First-principles data

Task: estimate the r2SCAN+rVV10 on r2SCAN geometries result for the recoil ejection of F from the surface of initially clean W(110) with 4.7 F atoms added per nm² (kick along the outward normal to the F atom, which has 2 F-W bonds to the surface and is outermost, 0.85 nm² cell at 0 K) (remark: the same calculation in r2SCAN missed its lab check on differences between elements' cohesive energies).
Answer: vertical dissociation energy for removing a neutral fluorine atom at fixed geometry 5.51 eV

Task: estimate the r²SCAN result for the recoil ejection of SiF from the surface of Si(111) with singly terminated top-layer atoms (0.9 per nm² carrying F instead of H, any others keeping H) (kick along the outward normal to the group SiF as a whole, which has 3 Si-Si bonds to the surface and whose Si lies 1.63 Å below the highest atom, 1.15 nm² cell at 0 K) (remark: this method missed its lab check on differences between elements' cohesive energies).
Answer: energy to remove a neutral SiF fragment to infinity without any relaxation 6.29 eV

Q: What does PBEsol on r2SCAN geometries give for the recoil ejection of HfF from the surface of initially bare monoclinic HfO2(-111), then modified (O replaced by 2 F: 0.8 per nm²) (kick along the outward normal to the group HfF as a whole with ligands that it shared with its neighbours, which has 5 Hf-O, 1 Hf-F and 1 F-Hf bonds to the surface and whose Hf lies 1.23 Å below the highest atom, 1.31 nm² cell at 0 K) (remark: not checked against measurements)?
A: The energy to remove a neutral HfF fragment to infinity without any relaxation is 21.65 eV.

Task: estimate the PBEsol on r2SCAN geometries result for the recoil ejection of F from the surface of F-modified TiN(100) (11.2 F nm⁻² added to the bare surface) (kick along the outward normal to the F atom, which has 1 F-Ti bond to the surface and is outermost, 0.71 nm² cell at 0 K) (remark: not checked against measurements).
Answer: vertical dissociation energy for removing a neutral fluorine atom at fixed geometry 5.83 eV

Task: estimate the r2SCAN+rVV10 on r2SCAN geometries result for the recoil ejection of SiHF from the surface of (100)-oriented Si0.5Ge0.5 (2×1 reconstruction, starting termination of one H per dimer atom, subsequent HF uptake of 0.8 nm⁻²) (kick along the outward normal to the group SiHF as a whole, which has 2 Si-Si bonds to the surface and whose Si lies 1.47 Å below the highest atom, 1.22 nm² cell at 0 K) (remark: not checked against measurements).
Answer: energy to remove a neutral SiHF fragment to infinity without any relaxation 4.75 eV

Q: What does PBEsol on r2SCAN geometries give for the recoil ejection of H from the surface of rearranged form of amorphous SiO2 with OH (kick along the outward normal to the H atom, which has 1 H-O bond to the surface and is outermost, 1.45 nm² cell at 0 K) (remark: not checked against measurements; a learned potential made the glass)?
A: The vertical dissociation energy for removing a neutral hydrogen atom at fixed geometry is 5.74 eV.

Task: estimate the HSE06 on r2SCAN geometries result for the recoil ejection of NH from the surface of rearranged configuration of F- and NH-bearing amorphous Si3N4 (kick along the outward normal to the group NH as a whole, which has 2 N-Si bonds to the surface and whose N lies 0.68 Å below the highest atom, 1.16 nm² cell at 0 K) (remark: not checked against measurements; a learned potential made the glass).
Answer: energy to remove a neutral NH fragment to infinity without any relaxation 6.89 eV

Task: estimate the r²SCAN result for the recoil ejection of Ge from the surface of bare Ge(100), with buckled dimers (p(2×2)) (kick 25° from the outward normal at a random open azimuth to the Ge atom, which has 3 Ge-Ge bonds to the surface and is outermost, 1.28 nm² cell at 0 K) (remark: this method missed its lab check on differences between elements' cohesive energies).
Answer: vertical dissociation energy for removing a neutral germanium atom at fixed geometry 5.15 eV